DFT results

V2Al3 [C2/m], neutral Al-on-V antisite, 30-atom cell, V-rich by LDA (remark: doubtful: it includes the strain energy of another functional's geometry) -> E_f 0.89 eV
Pb₇STe₆ [C2/m, No. 12], neutral Vac_Pb center (site 3 of 4), 42 atoms per supercell, pure elements as reference by PBEsol -> E_f 2.02 eV
W₂MoAl₃N₆ [P3m1, No. 156], neutral W_Mo center, 48 atoms per supercell, pure elements as reference by PBEsol (remark: doubtful: the cells may differ in a second way, such as a distortion that only some of them made, so their differences needn't come from the stated change) -> E_f -0.12 eV
HfTiMoNi [F-43m, No. 216], neutral Ni_Ti center, 32 atoms per supercell, pure elements as reference by SevenNet-0 (machine-learned potential) -> E_f 1.20 eV
UCoAs₂ [P4/nmm, No. 129], neutral Nᵢ center, 32 atoms per supercell, pure elements as reference by r²SCAN (remark: doubtful: it includes the strain energy of another functional's geometry) -> E_f -0.82 eV
AgCuHgGeSe₄ [I-4, No. 82], neutral Vac_Ge center, 32 atoms per supercell, pure elements as reference by PBEsol -> E_f 2.47 eV
Ge₁₁C [C2, No. 5], neutral Vac_Ge center (site 3 of 6), in the germanium-rich limit, using a cell of 24 atoms by HSE06 (remark: doubtful: it includes the strain energy of another functional's geometry) -> E_f 0.92 eV
Mg₂Ni₃B [R-3m, No. 166], neutral Vac_Mg center, 24 atoms per supercell, pure elements as reference by r²SCAN -> E_f 1.59 eV
SnSi7Ge8 [P-42m], neutral Si vacancy (site 1 of 4), 32-atom cell, from the pure elements by HSE06 (remark: doubtful: it includes the strain energy of another functional's geometry) -> E_f 2.94 eV
La₂Zn₂In [P4/mbm, No. 127], neutral Laᵢ center, 30 atoms per supercell, pure elements as reference by r²SCAN+D3(BJ)+SOC (remark: doubtful: it includes the strain energy of another functional's geometry) -> E_f 1.69 eV
Cu₂ZnSnSeTe₃ [Cm, No. 8], neutral Vac_Sn center, 32 atoms per supercell, pure elements as reference by r²SCAN -> E_f 2.27 eV
Mg2Cd4S3Se3 [P2/m], neutral Mg vacancy, 24-atom cell, from the pure elements by HSE06 (remark: doubtful: it includes the strain energy of another functional's geometry) -> E_f 5.02 eV
Pt₄Pd₃ [Immm, No. 71], neutral Vac_Pd center (next to 6 Pd and 6 Pt), in the palladium-rich limit, using a cell of 35 atoms by r²SCAN -> E_f 1.15 eV
CaLaNi₄In₂ [Pmm2, No. 25], neutral La_In center (site 1 of 2), 32 atoms per supercell, pure elements as reference by PBEsol -> E_f 1.01 eV
RuCoCu₂Al₆ [P3m1, No. 156], neutral Vac_Cu center (next to 8 Al and 3 Co), 30 atoms per supercell, pure elements as reference by OFR2 (remark: doubtful: it includes the strain energy of another functional's geometry) -> E_f 1.35 eV
GaAlP₂ [P3m1, No. 156], neutral Al_Ga center (site 3 of 4), 48 atoms per supercell, pure elements as reference by MACE-MPA-0 (machine-learned potential) -> E_f -0.38 eV
CaLa4Te5 [I4/mmm], neutral La-on-Ca antisite, 50-atom cell, from the pure elements by MS-PBEl (remark: doubtful: it includes the strain energy of another functional's geometry) -> E_f 0.09 eV
Fe₁₃Co₃ [P4/mmm, No. 123], neutral Vac_Fe center (site 4 of 4), in the cobalt-rich limit, using a cell of 32 atoms by r²SCAN -> E_f 2.34 eV
Ba3ScBi2O9 [P-3m1], neutral Bi vacancy, 30-atom cell, from the pure elements by MS-PBEl (remark: doubtful: it includes the strain energy of another functional's geometry) -> E_f 7.79 eV
CdHg₄SSe₄ [Imm2, No. 44], neutral Sᵢ center, 30 atoms per supercell, pure elements as reference by HSE06 (remark: doubtful: it includes the strain energy of another functional's geometry) -> E_f 1.40 eV
AgCuPS4 [I-4], neutral Ag vacancy, 35-atom cell, from the pure elements by SevenNet-l3i5 (machine-learned potential) (remark: doubtful: it relaxed to a cell whose proportions differ from the given one's by over 8%) -> E_f 0.99 eV
TiNbCSn [P-3m1, No. 164], neutral Vac_C center (next to 6 Nb), 32 atoms per supercell, pure elements as reference by LDA (remark: doubtful: it includes the strain energy of another functional's geometry) -> E_f 2.52 eV
TiIrGe [P-62c, No. 190], neutral Vac_Ir center (10-fold site), 36 atoms per supercell, pure elements as reference by SCAN (remark: doubtful: it includes the strain energy of another functional's geometry) -> E_f 3.27 eV
NbAuAl [I4mm, No. 107], neutral Vac_Nb center, 27 atoms per supercell, pure elements as reference by r²SCAN -> E_f 1.57 eV
Sn₃Ge₇Si₂ [C2, No. 5], neutral Vac_Ge center (site 6 of 6), 36 atoms per supercell, pure elements as reference by PET-OMAD-S (machine-learned potential) -> E_f 2.17 eV
Hf₂TaS₂Se₄ [P3m1, No. 156], neutral Vac_Ta center, 36 atoms per supercell, pure elements as reference by rVV10 -> E_f 2.59 eV
Zn₂SiGeP₄ [I-4, No. 82], neutral P_Zn center (site 1 of 2), 40 atoms per supercell, pure elements as reference by HSE06 (remark: doubtful: it includes the strain energy of another functional's geometry) -> E_f 4.17 eV
La₂Cu₃AuAs₄ [P-4m2, No. 115], neutral As_Cu center (4-fold site), 40 atoms per supercell, pure elements as reference by r²SCAN -> E_f 1.80 eV
Cd₂HgS₃ [P6₃mc, No. 186], neutral Hᵢ center, 36 atoms per supercell, pure elements as reference by r²SCAN -> E_f 1.32 eV
Ti₁₀NiSnSb₄ [C2, No. 5], neutral Vac_Ti center (6-fold site), 32 atoms per supercell, pure elements as reference by HSE06 (remark: doubtful: it includes the strain energy of another functional's geometry) -> E_f 1.89 eV
MnNi₆Zn [P-6m2, No. 187], neutral Zn_Ni center (site 1 of 2), 24 atoms per supercell, pure elements as reference by MACE-MPA-0 (machine-learned potential) -> E_f -0.22 eV
Zr4GeP2 [P21/m], neutral H interstitial, 28-atom cell, from the pure elements by r²SCAN -> E_f -0.85 eV